Calculations on the product complex of the gas-phase reaction Hf(CH3)2Cp2 + SiH(OSiH3)3 → HfH(CH3)Cp2 + Si(CH3)(OSiH3)3 (singlet; second reactant: a molecular model of a hydride; surface modeled: silica) with ωB97X-D3(BJ) yield a Si-C internuclear distance for the bond formed in going from reactants to products of 1.84 Å and a Si–C Mayer BO (bond made in the reaction) of 1.20. With r2SCAN-D4//ωB97X-D3(BJ), we obtain for WOCl4 + HCl → W(OH)Cl5 (addition, gas phase) (remark: not checked against measurements) a reaction enthalpy ΔHr (298 K) of 17.2 kJ mol⁻¹. With r2SCAN + spin-orbit coupling + Boltzmann transport with a constant mean free path, we obtain for tetragonal Nb4BaO6 in No. 123 (r2SCAN lattice parameters and atomic positions) (remark: not checked against measurements) an orbital MR (B ⊥ I, Bλ = 100 T nm, three-axis average) of 0.87 %, an orbital MR (B ⊥ I, Bλ = 1000 T nm, three-axis average) of 26 %, a longitudinal orbital magnetoresistance Δρ/ρ at Bℓ = 100 T nm, averaged over three axes of 0.44 % and a longitudinal orbital magnetoresistance Δρ/ρ at Bℓ = 1000 T nm, averaged over three axes of 7.2 %. With RPBE//rev-vdW-DF2, we obtain for Ir(cyclo[CH2CHCHCHCHCH])(MeCp) adsorbed on Ir(211) (remark: the same calculation in rev-vdW-DF2 missed its lab check; a pose with a barely broken bond is lower; some starts fell apart, so it may be short-lived) a formation energy relative to Ir(s), CH4(g) and H2(g) of 12.47 eV. With r2SCAN on HSE06 geometries, we obtain for substitutional cobalt in diamond cubic elemental silicon in No. 227 (charge -1, spin 1, about Cs symmetry, nucleus: Si with 4 Si at 2.34 to 2.36 Å, 3.9 Å from the atom with the most spin) an atomic spin population (Voronoi partitioning) of 0.023 electrons. With transition-state theory with Eckart tunneling on PBE0-D3(BJ)//ωB97X-D3(BJ), we obtain for the gas-phase silylation Ir(Me-amd)(CO)2 + SiH4 → Ir(SiH3)(CO)2 + HMe-amd (HMe-amd: N,N'-dimethylacetamidine, Me-amd: N,N'-dimethylacetamidinate) (remark: not checked against measurements) a log10 k at 100 °C (high-pressure limit, k in cm³ molecule⁻¹ s⁻¹) of -22.4, a log10 k at 200 °C (high-pressure limit, k in cm³ molecule⁻¹ s⁻¹) of -19.4, a log10 k at 300 °C (high-pressure limit, k in cm³ molecule⁻¹ s⁻¹) of -18.1 and a log10 k at 400 °C (high-pressure limit, k in cm³ molecule⁻¹ s⁻¹) of -17.4. With CCSD(T)//ωB97X-D3(BJ), we obtain for the gas-phase dissociative ionization e⁻ + CO(OH)2 → HOCO2 + H⁺ + 2 e⁻ (parent molecule: carbonic acid) a reaction threshold energy from thermochemistry at 0 K of 18.32 eV. Calculations on Fe on In's site in In3AlAs4 in P-43m (an ordered alloy) with r2SCAN+rVV10 with HSE06 band edges (remark: such peaks were too low in GaN; this method missed its lab check on levels) yield an emission peak energy for radiative hole capture in charge state -1 of 0.73 eV. Calculations on Al/F co-doped ZrO2 (antipolar o-phase, Pbca, 3.12% Al on cation sites, 1.56% F on anion sites) (0 GPa, Zr31AlO63F quasirandom supercell, single configuration) with r²SCAN (remark: not checked against measurements) yield a ΔE vs. Pca2_1 of 3.1 meV per formula unit. With r²SCAN, we obtain for cubic Mo (molybdenum) in No. 229 (hydrostatic tensile loading) (remark: past the first instability in r2SCAN) a min. phonon freq. (6% avg. linear strain, small-supercell q-points, excl. Γ acoustic modes, imaginary if < 0) of -0.42 THz, a min. phonon freq. (8% avg. linear strain, small-supercell q-points, excl. Γ acoustic modes, imaginary if < 0) of -2.59 THz and a min. phonon freq. (12% avg. linear strain, small-supercell q-points, excl. Γ acoustic modes, imaginary if < 0) of -4.14 THz. With r²SCAN, we obtain for an O atom (bonded to 1 In and 2 Ga; 2.88 Å from the defect) at an O vacancy holding one H (charge -1; as H on metal; the missing O was bonded to 2 Ga and 1 Zn; nearest metals Zn at 1.7 Å, Ga at 1.7 Å, Ga at 2.9 Å, Ga at 3.5 Å and In at 3.8 Å) in amorphous InGaZnO4 of low density (4.75 g/cm³) (remark: such values missed their lab check; a learned potential made the glass; metals trap two of the electrons, and in HSE06 such forms are almost never as stable as charge +1) a ¹⁷O QCC (C_Q) of 5.68 MHz and a quadrupole asymmetry parameter η of 0.41. Calculations on a free-standing (011) film of 10 cation layers cut from monoclinic (P21/c) HfO2 (bare) with one-shot HSE06 on r2SCAN+rVV10 orbitals and geometries (remark: not checked against measurements) yield a specific surface energy (mean of both faces) of 1.6 J/m2 and an energy difference E − Em (m: bulk monoclinic P21/c phase) of 375.7 meV per cation. With ωB97X-D3(BJ), we obtain for the transition state of the gas-phase reaction HN(CH3)2 + Si(OCH3)(OSiH3)3 → CH3OH + Si(OSiH3)3(N(CH3)2) (singlet path, step 2 of 2; second reactant: a molecular model of a methoxy group; surface modeled: silica) an absolute value of the imaginary frequency of 286 cm-1 and a Σq_Hirshfeld (atoms of reactant 1) of 0.33 e. With PBEsol (partly with r2SCAN force constants) + T-matrix and Boltzmann transport, we obtain for a phosphorus-on-gallium substitution in cubic gallium monoarsenide (charge state +1, 1 unpaired electron, free-carrier scattering neglected, defect concentration 1 × 10²⁰ cm⁻³) (remark: the same calculation in r2SCAN missed its lab check on dopants that give free carriers; leaves out scattering by the defect's spin or reorientation; from a small supercell, whose images affect the defect strongly) a phonon thermal conductivity at 300 K with the defect's mass mismatch but unchanged force constants of 32.9 W m-1 K-1. Calculations on CH3NC* on γ-TiAl(110) with Al termination with rev-vdW-DF2 yield a net adsorbate charge (Bader partitioning of the electron density) of -2.02 e, an adsorption-induced work function shift Δφ for a surface area of 1.37 nm² per adsorbate of -0.31 eV and a highest harmonic wavenumber of the adsorbate of 2990 cm-1. Calculations on a sulfur-on-oxygen substitution in B1 magnesium monoxide (charge 0, atom: Mg with 5 O at 1.97 to 2.15 Å and 1 S at 2.28 Å, 2.3 Å from the defect) with HSE06 ΔSCF on r2SCAN geometries (remark: such values missed their lab check, which had only other elements; the frozen core may make Mg's shifts 10 to 20% too large) yield a binding-energy shift of the Mg 2p photoemission peak from its position in the defect-free material of -0.13 eV.